Crystal, Symmetry, Case, Theory, Remark, Result
vanadium trialuminide(101) slab, No. 139, "outer planes as cut: V/Al/Al/Al at depths of 0.0/0.9/1.7/2.6 Å, axes: 3.8 × 3.8 × 8.3 Å", RPBE//rev-vdW-DF2, not checked against measurements, work function 3.47 eV
"aqueous conversion of [Mn(NO3)(OH)(H2O)4] (octahedral, sextet, ligand bound by 1 O) to [Mn(NO3)(OH)(H2O)3] (octahedral, sextet, ligand bound by 2 O)", -, "balanced by liquid water; ligand, in any protonation state: nitrate", r2SCAN-D4/SMD//B3LYP-D4 with no outer waters, not checked against measurements, standard Gibbs energy change at 25 °C -2.8 kJ/mol
W(110)/amorphous SiO₂/W(110) with an excess of 1.8 O atoms nm⁻², -, O atom (bonded to 1 Si at 1.65 Å and 3 W at 2.17 to 2.25 Å; 1.4 Å outside the electrode's outer plane) in a stack, PBEsol ΔSCF on r2SCAN geometries, "atoms' shifts narrowly missed their lab check; one small model of the interface; the stack has a lower, rebuilt form; the oxide's binding energies are probably too high", "core-level O 1s binding energy (from the Fermi level, calibrated to one measured line) 532.49 eV"
InGaZnO₄ in a low-density amorphous state at 5.24 g/cm³, -, "In atom (bonded to 6 O; 3.98 Å from the defect) at interstitial H (charge -1; as a hydroxyl; nearest metals Zn at 2.4 Å, Ga at 2.6 Å, In at 2.6 Å, In at 2.7 Å and Ga at 2.9 Å)", r²SCAN, "not checked against measurements; a learned potential made the glass; metals trap two of the electrons, and in HSE06 such forms are almost never as stable as charge +1; without the cell's charged background, about 0.2 eV higher per unit of positive charge; with the core hole its sign may differ", initial-state In 1s binding-energy shift (relative to its element's mean in the defect-free film) -0.23 eV; initial-state In 1s binding-energy shift (relative to the same atom without the defect) -0.01 eV
"2 QL α-In₂Se₃ film (octahedral sides out, tetrahedral sides in) sheared from AcBbA BcCaB to AcBbA CaAbC stacking order", -, "P_⊥ = 4 GPa, sites bottom → top, anions uppercase", r2SCAN+rVV10, not checked against measurements, magnitude of the electrostatic potential step across a lone α-In2Se3 layer on this lattice 1.364 V
Si-O bond breaking by F⁻(aq) in SiO₂ modeled as a Si(OH)₃-OSi(OH)₃ cluster, -, "2 added explicit waters, c(etchant) = 1 mol/L, along the associative path", r2SCAN-D4/SMD//B3LYP-D4, this method missed its lab check, "Gibbs energy of the reactant complex relative to the separated reactants (25 °C) -32.4 kJ/mol; Gibbs energy of the first transition state relative to the separated reactants (Si-F forms, 25 °C) 7.4 kJ/mol; Gibbs energy of the intermediate relative to the separated reactants (adduct, 25 °C) -10.1 kJ/mol; Gibbs energy of the second transition state relative to the separated reactants (Si-O breaks, 25 °C) 28.0 kJ/mol; Gibbs energy of the product complex relative to the separated reactants (25 °C) -2.2 kJ/mol"
the Σ5 (110)/(7-10)[001] asymmetric tilt grain boundary in bcc W, -, -, GGA-PBEsol, the same calculation in r2SCAN missed its lab check, grain boundary energy 2.751 J/m²
"La₂O₃(0001) (hexagonal, hydroxylated, 10.0 OH/nm²)", -, surface O atom (bonded to 6 La; 3.2 Å below the surface's top heavy atom; one of 2 alike), PBEsol ΔSCF on r2SCAN+rVV10 geometries, "its lab check passed, but had no case like this; one of several forms of this termination; the surface is metastable, as it has a lower form; the substrate's O line converged slowly; a little less sure, as it converged slowly", core-level O 1s binding-energy shift (relative to the substrate's own line) -0.25 eV